Computed values

Ti-site Cu at the Σ5 (210)[001] symmetric tilt grain boundary of cubic rock-salt TiN, solute at its minimum-energy site, area per solute 0.80 nm²
functional: r2SCAN meta-GGA
shortest Cu-N distance from the solute: 1.86 Å
shortest Cu-Ti distance from the solute: 2.53 Å
Bader charge of the Cu solute: -0.20 e
Voronoi volume of the Cu solute: 14.7 Å³